CH3CCHC(CH3)O* → CH3CCHCCH3* + O* on the Al-terminated θ-CuAl2(001) surface by RPBE//rev-vdW-DF2 -> reaction barrier measured from the adsorbed reactant 0.32 eV
gaseous SnHMe, name: hydrido(methyl)tin by ωB97M-V//ωB97X-D3(BJ) (remark: not checked against measurements) -> vertical IE 8.39 eV, adiabatic ionization energy (rearranged cation) 7.13 eV, electron affinity at the fixed neutral geometry 0.84 eV, adiabatic electron affinity 0.91 eV, vertical detachment energy of the anion 0.91 eV
monoclinic HfO2 [P2_1/c, #14], Ta at an interstitial site, charge +2, spin 1/2, about C1 symmetry, nucleus: Ta with 7 O at 2.07 to 2.39 Å and 2 Hf at 2.54 to 2.76 Å, part of the defect and with the most spin by PBEsol on HSE06 geometries (remark: transition-metal guests' couplings missed their lab check; the orbital term is left out, and may be large; the isotropic part lacks core polarization) -> ¹⁸¹Ta anisotropic hyperfine parameter b (A∥ = a + 2b) 65.4 MHz
clean Co(0001), ordered monolayer of the phosphonic acid C12H27O3P (R-PO(OH)2 → RPO3* + H2, R = dodecyl), surface density 4.76 molecules per nm², 1 in each cell by optB88-vdW on rev-vdW-DF2 geometries (remark: not checked against measurements) -> average reaction energy per adsorbate (uncoated surface and gas as reference, negative = favourable) -2.92 eV
clean Mo(110), reaction Mo(PhEt)2 → C16H19Mo* + H* (by C-H scission; Mo(PhEt)2 = bis(ethylbenzene)molybdenum) at a full inhibitor layer of pyridine (bound by pyridine → C5H4N* + ½ H2; 4.6 per nm²), 1.54 nm² periodic slab, gas held at 10 Pa by transition-state theory on r2SCAN+rVV10 (remark: not checked against measurements; with estimated vibrations) -> Ea(from adsorbed state, 250 °C) in the Arrhenius rate law 1.68 eV, log10 of the frequency factor for reaction of the adsorbed molecule in s⁻¹ at 250 °C 12.5, log k (base 10, k in s⁻¹) for the surface reaction from the adsorbed state at 250 °C -3.7, lg(k_rev/s⁻¹), T = 250 °C 7.5
2H-WS2 (P63/mmc) substitutionally doped with arsenic to 7.7×10²⁰ cm⁻³ (2.08% of the sulfur sites), layered bulk, neutral dopants in a periodic supercell, undoped r2SCAN+rVV10 lattice parameters, without SOC by HSE06 on r2SCAN+rVV10 geometries (remark: not checked against measurements) -> free-hole-to-acceptor ratio p/NA 1, calculated Eg (undoped host) 1.576 eV
the aqueous oxidation of the Ge-Si bond of Ge(SiH3)(OH)2-SiH3 (a cluster model of SiGe) by Cl2, 3 further explicit waters, etchant at 1 mol/L, one-step oxidation by B3LYP-D4/C-PCM (remark: this method missed its lab check; ωB97M-V's barriers for Ge and SiGe are far above those from measured etch rates) -> increase in Gibbs energy at 25 °C across the pair of points setting the barrier in ωB97M-V 59.4 kJ mol⁻¹
HF2⁻-induced rupture of the Si–Cl bond of SiCl3-Cl in aqueous media, explicit solvation by 3 further H2O, 1 mol dm⁻³ etchant, by an associative mechanism by LC-ωPBE-D3(BJ)/SMD//B3LYP-D4 (remark: this method missed its lab check) -> Gibbs free energy barrier at 25 °C (largest rise from the reactants or any preceding minimum) 50.6 kJ mol⁻¹, common logarithm of the transition-state theory (TST) rate per bond per second in 1 molar etchant at 25 °C 3.9